Calculations on V_O defect in the interface region of a-SiO2 on a-InGaZnO4 (d_int = 6.4 Å (in a-InGaZnO4, from interface #1)) with TASK (remark: one site in one model; a metastable level in HSE06; the same calculation in HSE06 missed its lab check) yield a transition level above valence band of amorphous InGaZnO4 (+1/0) of 1.37 eV.